First-principles data

* TiAuZnIn (F-43m): PBEsol minimum optical phonon frequency ω<sub>min</sub> at the Γ point (imaginary modes negative) 98.28 cm⁻¹
* SrCdSSe (R3m): r2SCAN minimum optical phonon frequency ω<sub>min</sub> at the Γ point (imaginary modes negative) 73.20 cm⁻¹, direction-averaged optical dielectric constant 5.987, mean long-wavelength refractive index 2.447, birefringence n<sub>∥</sub> − n<sub>⊥</sub> relative to the optic axis -0.075
* Mg2GeZnO4 (Pmm2), on the lattice of Mg2SnZnO4: r2SCAN minimum optical phonon frequency ω<sub>min</sub> at the Γ point (imaginary modes negative) -283.7 cm⁻¹, direction-averaged optical dielectric constant 4.956, mean long-wavelength refractive index 2.226
* SbAsS<sub>2</sub>F<sub>2</sub> (Pmn2<sub>1</sub>): rVV10 minimum optical phonon frequency ω<sub>min</sub> at the Γ point (imaginary modes negative) -147.1 cm⁻¹
* Pt<sub>5</sub>Pb (Cmmm): HSE12s minimum optical phonon frequency ω<sub>min</sub> at the Γ point (imaginary modes negative) 60.60 cm⁻¹
* Al<sub>4</sub>PAs<sub>2</sub>Sb (R3m), pressurized to 3 GPa: r2SCAN minimum optical phonon frequency ω<sub>min</sub> at the Γ point (imaginary modes negative) 50.44 cm⁻¹, lattice thermal conductivity (κ<sub>xx</sub> + κ<sub>yy</sub> + κ<sub>zz</sub>)/3 at 300 K 36.26 W/mK, κ<sub>lat</sub> ⊥ c at 300 K 43.82 W/mK, isotopically pure lattice thermal conductivity κ<sub>pure</sub> at 300 K, averaged over x, y and z 36.63 W/mK
* Zr<sub>3</sub>NiO (Cmcm), under biaxial strain of +1% in the (001) plane: PBEsol minimum optical phonon frequency ω<sub>min</sub> at the Γ point (imaginary modes negative) 87.21 cm⁻¹
* Ga<sub>3</sub>B<sub>2</sub>As<sub>4</sub>Sb (Imm2): PET-OMat-S (machine-learned potential) minimum optical phonon frequency ω<sub>min</sub> at the Γ point (imaginary modes negative) 51.00 cm⁻¹
* BaLuCu<sub>2</sub>Ge<sub>2</sub> (P-3m1): PET-OMat-S (machine-learned potential) minimum optical phonon frequency ω<sub>min</sub> at the Γ point (imaginary modes negative) 65.42 cm⁻¹
* Fe<sub>2</sub>Pd (Fd-3m): PBEsol minimum optical phonon frequency ω<sub>min</sub> at the Γ point (imaginary modes negative) 143.5 cm⁻¹
* MoP (Cmcm): HISS minimum optical phonon frequency ω<sub>min</sub> at the Γ point (imaginary modes negative) -83.73 cm⁻¹
* Li<sub>2</sub>TlBiO<sub>4</sub> (I-42m): HSE06 minimum optical phonon frequency ω<sub>min</sub> at the Γ point (imaginary modes negative) 95.92 cm⁻¹
* Ag<sub>3</sub>TaS<sub>2</sub>Te<sub>2</sub> (C2), cell parameters taken from Ag<sub>3</sub>BiS<sub>2</sub>Te<sub>2</sub>: r2SCAN minimum optical phonon frequency ω<sub>min</sub> at the Γ point (imaginary modes negative) 29.71 cm⁻¹
* TiTaPd<sub>2</sub>Si<sub>2</sub> (Amm2), cell parameters taken from TiTaNi<sub>2</sub>Si<sub>2</sub>: MACE-MPA-0 (machine-learned potential) (remark: doubtful: it relaxed to a cell whose proportions differ from the given one's by over 8%) minimum optical phonon frequency ω<sub>min</sub> at the Γ point (imaginary modes negative) 102.9 cm⁻¹
* Zr<sub>4</sub>InGeN<sub>2</sub> (P-6m2): PBEsol minimum optical phonon frequency ω<sub>min</sub> at the Γ point (imaginary modes negative) 72.77 cm⁻¹, 300 K lattice-scattering resistivity in the basal plane 26.66 uOhm cm, phonon-limited resistivity along the c axis at 300 K 60.65 uOhm cm, e-ph coupling constant 0.499, conduction-electron mean free path at 300 K 5.313 nm
* Mg<sub>2</sub>NbPd<sub>3</sub> (P4/mmm), under biaxial strain of +2% in the (100) plane: HSE06 minimum optical phonon frequency ω<sub>min</sub> at the Γ point (imaginary modes negative) 76.86 cm⁻¹
* HfTiMnNi (P4mm), on the lattice of HfTiMnRh: r2SCAN minimum optical phonon frequency ω<sub>min</sub> at the Γ point (imaginary modes negative) 108.2 cm⁻¹
* BeZn<sub>2</sub>Te<sub>3</sub> (P3m1), pressurized to 1 GPa: PBEsol minimum optical phonon frequency ω<sub>min</sub> at the Γ point (imaginary modes negative) 35.52 cm⁻¹
* Cu<sub>3</sub>NiAl<sub>8</sub> (Pm-3m), cell parameters taken from NiPt<sub>3</sub>Al<sub>8</sub>: r2SCAN minimum optical phonon frequency ω<sub>min</sub> at the Γ point (imaginary modes negative) 151.8 cm⁻¹
* BaSiS3 (C2/m): r2SCAN minimum optical phonon frequency ω<sub>min</sub> at the Γ point (imaginary modes negative) 56.00 cm⁻¹, direction-averaged optical dielectric constant 4.567, mean long-wavelength refractive index 2.137
* hexagonal WSi<sub>2</sub>, -0.8% [11-20] uniaxial strain: PET-MAD-S 1.6 (machine-learned potential) minimum optical phonon frequency ω<sub>min</sub> at the Γ point (imaginary modes negative) 154.1 cm⁻¹
* Cd<sub>2</sub>Sn<sub>2</sub>As<sub>2</sub>BiSb (C2), +1.2% [100] uniaxial strain: r2SCAN minimum optical phonon frequency ω<sub>min</sub> at the Γ point (imaginary modes negative) 34.47 cm⁻¹
* Ba3SrC8 (C2), +5.4% shear strain between [100] and [010]: PBEsol minimum optical phonon frequency ω<sub>min</sub> at the Γ point (imaginary modes negative) 42.39 cm⁻¹
* chalcopyrite CuAlTe<sub>2</sub>: PET-OMat-S (machine-learned potential) minimum optical phonon frequency ω<sub>min</sub> at the Γ point (imaginary modes negative) 49.81 cm⁻¹